Simulation summary

When AlCl3/α-cristobalite SiO2(101) with 4.9 F nm⁻² (molecular adsorption, coverage 0.61 nm⁻²) is calculated with rev-vdW-DF2//r²SCAN+rVV10 (remark: not checked against measurements), the ΔE$_{ads}$ relative to ½ Al$_2$Cl$_6$(g) is 0.08 eV.
When the reaction InCH3(g) → InCH3* (adsorption of a growth species) on clean GaN(10-10) (1.32 nm² cell) is calculated with rev-vdW-DF2//r²SCAN+rVV10 (remark: not checked against measurements), the E$_{ads}$ (negative for exothermic adsorption) is -1.99 eV.